Compound, Symmetry, System, Method, Minimum B-N distance [Å], Minimum B-Al distance [Å], Distance between the B atom and the closest Al site of the perfect lattice [Å]
tetragonal titanium aluminum nitride TiAlN₂, I4₁/amd, "B in an interstitial position (Bᵢ), ground-state configuration, B adjacent to 3 N and 1 Al", r2SCAN meta-GGA, 1.53, 1.92, 1.31